crystal & symmetry & system & theory & remark & result & experiment \\
\hline
SrZn$_2$Sn$_2$ & P2$_1$/m, monoclinic & (100) surface plane, 18.7 Å film & MS0 & - & WF 3.59 eV & - \\
RbKNaSb & P$\bar{3}$m1, trigonal & (10$\bar{1}$0) surface plane, 4.9 Å film & HISS & - & electron affinity χ 1.25 eV & - \\
Mn$_2$Bi$_3$ & - & slab model of the (0001) surface, about 9 Å thick & HSE03 & - & calculated energy gap 0.00 eV & - \\
WNi2Cu & P4/mmm & (110) surface, 7.5 Å film & MS0 & doubtful: it includes the strain energy of another functional's geometry & surface energy per unit area 2.70 J m-2 & - \\
Mg2Zn5S7 & R3m & Cd substituting for Mg (site 2 of 2), 1 in 6 & DFT (PBEsol) & - & calculated maximum bandgap in the neighbourhood of the Fermi energy 2.141 eV; calculated HOMO-LUMO energy gap ΔE$_{HL}$ 2.141 eV & - \\
TaMo2N3 & P-31m & (10-10) surface, 4.3 Å film & HSEsol & - & WF 3.96 eV & - \\
MnNi$_4$Ge$_6$ & I$\bar{4}$2m, tetragonal & - & DFT (PBEsol) & - & mean atomic volume 14.7 Å3/atom & - \\
Au$_3$Cu$_2$ & C2/m, monoclinic & (001) surface plane, 13.4 Å film & DFT (PBEsol) & - & WF 4.96 eV & - \\
ordered Ge$_{0.75}$Si$_{0.25}$ & R3m, rhombohedral & Ge-site P (PGe) (site 1 of 6), 1 in 24 & HSE06 hybrid DFT & doubtful: it includes the strain energy of another functional's geometry & substitutional energy 0.80 eV & - \\
Hf$_2$AlN MAX phase & - & neutral N-on-Al antisite (NAl), 32-atom cell & r2SCAN meta-GGA & - & density of states within about 0.4 eV of the Fermi energy 0.352 states/eV per atom & - \\
PdGe$_3$P$_2$ & P1, triclinic & - & PET-MAD-S 1.6 (machine-learned potential) & - & Voigt–Reuss–Hill shear modulus 50.95 GPa; Young's modulus (Voigt–Reuss–Hill average) 128.6 GPa; frequency of the highest optical mode at Γ in the computed cell 375.8 cm⁻¹; Poisson's ratio (Voigt–Reuss–Hill average) 0.262; v$_L$ (polycrystal) 5.264 km/s; aggregate shear-wave velocity V$_S$ 2.989 km/s & - \\
Sc$_6$Se$_2$S$_3$ & C2/m, monoclinic & (010) surface plane, 16.4 Å film & SCAN+rVV10 & - & WF 3.35 eV & - \\
C54 titanium disilicide & - & Ti-site In (InTi), 1 in 12 & r²SCAN+SOC & doubtful: it includes the strain energy of another functional's geometry & substitutional energy 4.52 eV & - \\
NiCu$_2$Al & I4/mmm, tetragonal & (100) surface plane, 3.5 Å film & DFT (PBEsol) & - & surface energy per unit area 2.04 J m-2 & - \\
TaPd$_3$ & Pmmn, orthorhombic & (100) surface plane, 6.8 Å film & r2SCAN meta-GGA & - & WF 4.77 eV & - \\
irarsite (IrAsS) & P2$_1$3, cubic & - & r2SCAN meta-GGA & - & v$_L$ (polycrystal) 5.845 km/s; aggregate shear-wave velocity V$_S$ 3.485 km/s; Debye temperature from elastic constants 452.5 K & - \\
thorium monoselenide & Pm$\bar{3}$m, cubic & - & r2SCAN meta-GGA & - & calculated energy gap 0.00 eV & ThSe (Fm-3m): band gap = 0 eV (a metal, no gap) \\
RhCoZnSn & F-43m & (110) surface, 6.4 Å film & DFT (PBEsol) & - & WF 4.75 eV & - \\
HfRuNiSi$_2$ & I$\bar{4}$m2, tetragonal & (100) surface plane, 7.6 Å film & r2SCAN meta-GGA & - & mean nearest-neighbour (NN) spacing 2.387 angstrom; slab thickness d between the centres of the outermost atoms 6.024 angstrom; closest atom–atom distance 2.232 angstrom & - \\
sodium fluorotitanate & P$\bar{3}$1m, trigonal & neutral Ti-on-Na antisite (TiNa), 27-atom cell, from the pure elements & DFT (PBEsol) & - & defect formation enthalpy ΔH$_f$ 1.49 eV & - \\
Co2PdAl3 & P4/mmm & neutral Pd vacancy, 24-atom cell, from the pure elements & r2SCAN meta-GGA & - & defect formation enthalpy ΔH$_f$ 1.76 eV & - \\
ordered Cs$_{1.5}$K$_{0.5}$S & P$\bar{4}$m2, tetragonal & neutral K vacancy (VK), 24-atom cell & HSE06 hybrid DFT & - & total magnetization of the cell 1 Bohr magnetons; largest local magnetic moment (spin contribution) 0.108 Bohr magnetons & - \\
delta′-niobium mononitride & P6$_3$/mmc, hexagonal & - & rev-vdW-DF2 & - & density of states within about 0.4 eV of the Fermi energy 0.214 states/eV per atom & - \\
MgZr$_2$Au$_3$ & - & slab model of the (101) surface, about 12 Å thick ({301} on the underlying tetragonal axes), with Ag for the outermost Au & vdW-DF-C09 & - & WF 3.55 eV & - \\
Ba$_2$Au$_3$Zn$_4$Sn & P$\bar{4}$m2, tetragonal & neutral interstitial C (C$_{i}$), 30-atom cell & BEEF-vdW & - & density of states within about 0.4 eV of the Fermi energy 0.436 states/eV per atom & - \\
Ga4P3As & I-42m & Zn substituting for Ga, 25% Zn & DFT (PBEsol) & - & calculated maximum bandgap in the neighbourhood of the Fermi energy 1.105 eV; calculated HOMO-LUMO energy gap ΔE$_{HL}$ 0.000 eV & GaP0.75As0.25 (alloy, F-43m): band gap = 2.12 eV (300 K, indirect, single-crystal epitaxial film, optical measurement) \\
RhCo & - & slab model of the (110) surface, about 9 Å thick ({100} on the underlying cubic axes) & HSE06 hybrid DFT & - & calculated energy gap 0.00 eV & - \\
SrZrPI & R3m & (11-20) surface, 6.1 Å film & DFT-LDA & - & WF 2.87 eV & - \\
ordered Cs$_{0.5}$Rb$_{0.5}$SbS$_2$ & C2, monoclinic & (100) surface plane, 19.7 Å film & HSE06 hybrid DFT & - & surface energy per unit area 0.18 J m-2 & - \\
Ca$_2$ZrSnN$_4$ & P2/m, monoclinic & - & r2SCAN meta-GGA & - & unit-cell parameter a 5.753 angstrom; b 3.295 angstrom; length of lattice vector c 5.936 angstrom & - \\
CoPd$_3$Zn$_4$ & P4/mmm, tetragonal & - & r2SCAN meta-GGA & - & density of states within about 0.4 eV of the Fermi energy 0.384 states/eV per atom & - \\
Rb$_2$NaP & P6$_3$/mmc, hexagonal & neutral Na vacancy (VNa), 32-atom cell, from the pure elements & DFT-LDA & doubtful: it includes the strain energy of another functional's geometry & defect formation enthalpy ΔH$_f$ 1.33 eV & - \\